compound	space group	system	theory	remark	result
SiO2 on a Si(001) substrate (model #2)	-	Si dangling bond (backed by three Si, a model of the Pb1 centre) near the interface, 1.1 Å into the Si from interface 2, total charge -1, reaction: Si-H + H in a bond of the channel → bare Si + H2	r2SCAN + harmonic transition-state theory	one path at one site in one model; the bonds that change differ from those named; only H's modes are counted; no tunnelling; the same calculation in HSE06 missed its lab check	factor by which the forward reaction is faster with hydrogen than with deuterium at 125 °C 3.0; factor by which the forward reaction is faster with hydrogen than with deuterium at 400 °C 2.0; hydrogen-to-deuterium isotope effect on the backward reaction rate at 125 °C 3.9; hydrogen-to-deuterium isotope effect on the backward reaction rate at 400 °C 2.7
Ni2Al3	P-3m1, No. 164	nickel–aluminum divacancy	DFT-r2SCAN	this method missed its lab check on diffusion in compounds; a lower path may exist	migration barrier in the basal plane 1.61 eV; Q⊥c (formation plus migration), stoichiometric crystal at 300 °C 4.74 eV; activation energy for basal migration, measured from the lowest-lying metastable configuration on the path 1.18 eV; c-axis migration barrier 1.66 eV; Q∥c (formation plus migration), stoichiometric crystal at 300 °C 4.80 eV
RuAl	Pm-3m, No. 221	self-supporting film (orientation (110), thickness 1.48 nm), 7-monolayer film, J ∥ [1-10], 300 K	DFT-r2SCAN	not checked against measurements; magnetic here, unlike the bulk, perhaps spuriously; functionals differ widely on its moments	ballistic conductance per width G/W at -0.2 eV relative to the Fermi level 19.0 G₀/nm; ballistic conductance per width G/W at -0.1 eV relative to the Fermi level 17.7 G₀/nm; ballistic conductance per width G/W at +0.1 eV relative to the Fermi level 15.4 G₀/nm; ballistic conductance per width G/W at +0.2 eV relative to the Fermi level 14.2 G₀/nm
aqueous cleavage of the Zn-O bond of Zn(OH)(H2O)2-OZn(OH)(H2O)2 (a cluster model of an oxide of In, Ga, Zn or Sn, such as IGZO or ITO) by HF with H3O⁺	-	3 extra explicit H2O, [preassociated etchant] = 1 M, via initial coordination of the entering group to the metal	ωB97M-V/SMD//B3LYP-D4	this method missed its lab check; the metal has fewer neighbors than in many solids, so may react far more easily than its film; the metal may hold too few waters; ωB97M-V's barriers on metals are below measured ones; forms with a further bridge, which can be much lower, were left out	in vacuo electronic energy contribution to the free energy of activation at 25 °C -6.8 kJ mol⁻¹; implicit-solvent correction to the activation free energy at 25 °C 32.6 kJ mol⁻¹; ZPE part of the Gibbs barrier (25 °C) -0.4 kJ mol⁻¹; thermal enthalpy part of the Gibbs energy barrier at 25 °C -1.3 kJ mol⁻¹; entropic component of the activation free energy (−TΔS, 25 °C) 2.9 kJ mol⁻¹
first transition state in the aqueous cleavage of the P-O bond of PO(OH)2-OSi(OH)3 (a cluster model of phosphosilicate glass) by HF	-	3 further explicit waters, etchant at 1 mol/L, associative path; at this point: P-F forms and H transfer	ωB97M-V/SMD//B3LYP-D4	-	P(central)–O(leaving) Wiberg index 0.79; intrinsic atomic orbital partial charge on the central phosphorus atom 2.28 e; IAO charge on the leaving O -0.96 e; Wiberg bond index of the forming P–F bond 0.27
transition state of the gas-phase protolysis CoCp(CO)2 + HI → CoI(CO)2 + CpH	-	along the triplet reaction path	ωB97X-D3(BJ)	-	absolute value of the imaginary frequency 198 1/cm; Hirshfeld fragment charge (first reactant) -0.04 e; total spin population on the atoms of the first reactant 1.96
CH2C(C)C adsorbed on Ru(0001)	-	-	rev-vdW-DF2	this method missed its lab check	ΔEf [CH4(g)/H2(g) reference] 4.73 eV
diamond cubic Si	Fd-3m	Au on Si's site next to interstitial H, charge +1, spin 1/2, about C1 symmetry, nucleus: H with 1 Si at 1.65 Å and 1 Au at 1.73 Å, part of the defect, 2.83 Å from the atom with the most spin	PBEsol on HSE06 geometries	-	¹H isotropic hyperfine coupling constant -6.77 MHz; ¹H anisotropic hyperfine constant b (A∥ = a + 2b) 2.03 MHz; net spin within the atom's Voronoi cell 0.023 electrons
CO on non-crystalline SiO2 with 4.1 F per nm²	-	molecular adsorption, coverage 0.69 nm⁻²	r2SCAN+rVV10	one small patch, and a learned potential made the glass; the surface is metastable, as it has a lower form	shortest non-bonded adsorbate C to surface O distance 2.93 Å; largest change in C–O bond distance upon adsorption 0.001 Å
alpha-Ga2O3	-	platinum atom occupying a gallium lattice site (Pt_Ga), chemical potentials referenced to the elemental phases	DFT-HSE06	a lower state may be missing; a hybrid suits this metal reservoir poorly; not checked against measurements	formation energy for EF in the middle of the band gap 3.81 eV; equilibrium charge state for a mid-gap Fermi level 1 e; formation energy at the VBM for charge state +2 1.04 eV; formation energy at the VBM for charge state +1 1.49 eV; formation energy at the VBM for charge state 0 5.34 eV; formation energy at the VBM for charge state -1 9.86 eV
gas-phase ion-pair formation e⁻ + AlF3(OMe2) → AlF2(OMe2)⁺ + F⁻ + e⁻	-	-	PBE0-D3(BJ)//ωB97X-D3(BJ)	not checked against measurements	0 K thermochemical threshold energy 9.77 eV
a-InGaZnO4 model prepared by cooling at 3 K/ps	-	Zn atom (bonded to 4 O; 2.41 Å from the defect) at an O vacancy holding two H (charge +2; as one H on metal and a hydroxyl; the missing O was bonded to 3 Ga; nearest metals Ga at 1.6 Å, Ga at 2.1 Å, Ga at 2.7 Å, Ga at 2.9 Å and In at 3.4 Å)	DFT-r2SCAN	not checked against measurements; a learned potential made the glass; includes a lasting rearrangement of the glass; without the cell's charged background, about 0.2 eV higher per unit of positive charge; with the core hole its sign may differ	initial-state Zn 1s binding energy relative to the average for zinc in the defect-free film 0.40 eV; initial-state Zn 1s core-level binding energy shift relative to the same atom in the defect-free structure 0.28 eV
gaseous GaMe2(nBu)	-	name: butyldimethylgallium	PBE0-D3(BJ)//ωB97X-D3(BJ)	not checked against measurements	adiabatic ionisation potential (AIP) 7.79 eV
amorphous multicomponent oxide with In, Ga and Zn cations in a mole ratio of 1:1:4	-	O atom (bonded to 2 In, 1 Ga and 1 Zn; 3.99 Å from the defect) at an O vacancy holding one H (charge +1; as H on metal; the missing O was bonded to 1 In and 3 Zn; nearest metals Zn at 1.9 Å, Zn at 1.9 Å, Zn at 1.9 Å, In at 2.4 Å and Zn at 3.4 Å)	DFT-r2SCAN	not checked against measurements; a learned potential made the glass; without the cell's charged background, about 0.2 eV higher per unit of positive charge; with the core hole its sign may differ	initial-state O 1s binding energy relative to the average for oxygen in the defect-free film -0.25 eV; initial-state O 1s core-level binding energy shift relative to the same atom in the defect-free structure 0.03 eV
unpassivated Rh(111) surface	-	reaction SiH2Cl* → SiH2* + Cl* (further dissociation; following SiH2Cl2 → SiH2Cl* + Cl*; the grafted Si is bonded to three Rh of the surface), surface cell area 0.99 nm²	r2SCAN+rVV10	not checked against measurements; r2SCAN+rVV10's magnetism here may be an artefact	reaction energy ΔE -0.58 eV
MoCl5 adsorbed on bare RuO2(110)	-	coverage 0.85 per nm², intact	r2SCAN+rVV10	the slab's magnetism is unchecked; the slab's magnetism is probably much exaggerated; at best metastable, as a reacted form is lower in r2SCAN+rVV10	total Bader charge summed over the adsorbate atoms, net of nuclear charge -0.37 e; Δφ upon adsorption 0.56 eV; adsorbate magnetic moment, Hirshfeld spin analysis, magnitude 1.75 μB
perovskite-type SrHfO3	-	P21/c film in (111) orientation, strained +2% along both in-plane directions, a ≤ b ≤ c in the pseudocubic basis	DFT (LDA)	the same calculation in r2SCAN+rVV10 missed its lab check; r2SCAN+rVV10 missed a lab check of how strain shifts anatase's soft mode	frequency of the soft mode polarized along a 181 1/cm; soft-mode frequency ωs in the b direction 181 1/cm; polar soft-mode frequency ωSM along c 118 1/cm; fraction of the a-axis ionic permittivity due to the soft mode 0.14; soft-mode fraction of the ionic dielectric constant along b 0.14; Δε_soft/ε_ion along c 0.24
CuAl2	I4/mcm, No. 140	interstitial nitrogen (N_i) diffusion, highest TS for [001] diffusion, N–Al coordination number 5	DFT-r2SCAN	-	shortest N-Al interatomic distance 1.88 Å; d(N–nearest ideal Al site) 1.68 Å; jump length λ of the nitrogen atom 2.40 Å
monoclinic HfO2	-	ruthenium atom occupying a hafnium lattice site (Ru_Hf), charge +1, spin 3/2, about C1 symmetry, nucleus: Ru with 6 O at 1.87 to 2.06 Å, part of the defect and with the most spin	PBEsol on HSE06 geometries	transition-metal guests' couplings missed their lab check; the orbital term is left out, and may be large	one third of the trace of the ¹⁰¹Ru hyperfine tensor 43.0 MHz; dipolar hyperfine coupling T of ruthenium-101 (A∥ = a_iso + 2T) -2.40 MHz
half-Heusler MgPtSb	-	(001) single crystal, transport along [110], fully diffuse surface scattering (p = 0)	r2SCAN + a Boltzmann size-effect model	not checked against measurements; its bulk resistivity comes from a calculation that missed its lab check	electrical resistivity at T = 295 K for a square cross-section interconnect line with 5 nm width 36.1 μΩ·cm; electrical resistivity at T = 295 K for a square cross-section interconnect line with 10 nm width 23.3 μΩ·cm; electrical resistivity at T = 295 K for a square cross-section interconnect line with 20 nm width 17.0 μΩ·cm
a rearranged form of fluorinated monoclinic ZrO2(-111), with F, after adsorbing 0.8 HF per nm²	-	1.33 nm² cell	HSE06//r2SCAN+rVV10	a rebuilt layer, which a real surface needn't reach	shift of the vacuum level from the unmodified surface, relative to the potential deep in the slab 0.05 eV
hydroxylated α-Al2O3(0001) (15.3 bridging OH/nm²)	-	surface O atom (bonded to H and 2 Al, and to In of the adsorbate; donating 2 H bonds to O; level with the adsorbate-free surface's top heavy atom; one of 2 alike) beside intact adsorbed InCl3, θ = 0.73 nm⁻²	r2SCAN ΔSCF on r2SCAN+rVV10 geometries	its lab check passed, but had no case like this	O 1s BE (vs. E_vac of the adsorbate-free surface, one-point calibration to experiment) 535.97 eV; ΔBE(O 1s) vs. the substrate peak 1.73 eV; initial-state part of BE(O 1s) − BE(substrate O 1s) 1.31 eV; screening component of the substrate-referenced oxygen 1s binding-energy shift 0.42 eV
CH2CH2OH* dissociation to CH2CHOH* + H* at the (111) surface of copper	-	-	optB88-vdW//rev-vdW-DF2	the same calculation in rev-vdW-DF2 missed its lab check	Ea from the adsorbed reactant 1.02 eV
gaseous B(SMe)3	-	name: tris(methanethiolato)borane	PBE0-D3(BJ)//ωB97X-D3(BJ)	not checked against measurements	VIE 8.53 eV; adiabatic ionisation potential (AIP) 8.42 eV
Ir(111) with adsorbed SiHCl	-	-	rev-vdW-DF2	-	minimum adsorbate–surface Si–Ir distance 2.33 Å; minimum adsorbate–surface Cl–Ir distance 2.54 Å; Si–H bond length in the adsorbate 1.49 Å; Si–Cl bond length in the adsorbate 2.21 Å
free pair of neutral sodium and titanium atoms	-	lowest electronic state found, positive when Ti carries the partial positive charge	scalar-relativistic r2SCAN	-	net electric dipole at a pair distance of 0.9 Å 0.88 D; net electric dipole at a pair distance of 1 Å -0.35 D; net electric dipole at a pair distance of 1.1 Å -0.51 D; net electric dipole at a pair distance of 1.2 Å -0.29 D; net electric dipole at a pair distance of 1.3 Å -0.58 D; net electric dipole at a pair distance of 1.4 Å -0.41 D
gaseous [Sb(OSiMe3)3]2	-	-	PBE0-D3(BJ)	-	closest Sb-O separation between the central atom and its ligands 1.928 Å; maximum Sb-O distance between the central atom and its ligands 1.963 Å; q_IAO of the central Sb 1.50 e; QTAIM atomic charge q(Sb) at the central atom 2.01 e; spacing between the two central atoms 3.814 Å
4H-SiC	-	selenium atom occupying a carbon lattice site (Se_C), 4H, C(h) site, neutral defects at 1×10²⁰ cm⁻³, directionally averaged	r2SCAN + T-matrix and Boltzmann transport	this method missed its lab check	lattice thermal conductivity reduction at 300 K 61 %; extra thermal resistivity at T = 300 K 3.6 m K/kW
near-interface Ga dangling bond backed by three N, SiO2 on the polar faces of GaN	-	0.7 Å into the GaN from interface 1, the Ga face, (0001), of GaN against SiO2, total charge 0, reaction: Ga-H + H2O → Ga-OH + H2	DFT-HSE06	one path at one site in one model; the molecule starts bonded to another atom; an end point may not be fully relaxed; more than one step, with one saddle converged; not checked against measurements	forward reaction barrier 2.67 eV
NH2/NH-terminated amorphous Si3N4 (4.3 NH2/nm², 4.3 NH/nm²)	-	reaction N-H* + Hf(NMe2)4 → N-Hf(NMe2)3* + HNMe2 (Hf(NMe2)4 = tetrakis(dimethylamido)hafnium), 1.16 nm² surface unit cell	rev-vdW-DF2//r2SCAN+rVV10	r2SCAN+rVV10 missed its lab check on barriers; crowded by its periodic images; its edge-sharing tetrahedra may be unusually reactive; one patch of a glass that a learned potential made; the slab has a lower form	transition-state energy relative to the separated reactants -0.63 eV
ion-pair production in the gas phase (e + C2F5CN → CF3CFCN⁺ + F⁻ + e)	-	parent molecule: pentafluoropropionitrile	r2SCAN-D4//ωB97X-D3(BJ)	not checked against measurements	0 K thermochemical threshold energy 11.29 eV
the reaction CH3NCCH2* → CH2CNCH2* + H* on Si-terminated CoSi2(111)	-	-	harmonic transition-state theory on RPBE//rev-vdW-DF2	-	log10(k1/s⁻¹), forward step, T = 200 °C -3.9; log10(k1/s⁻¹), forward step, T = 300 °C -1.1; log10(k1/s⁻¹), forward step, T = 400 °C 0.9; common logarithm of the rate constant of the back reaction in s⁻¹ per site, at 300 °C and unit coverages 9.2; reactive sticking coefficient at 300 °C (log10) -8.5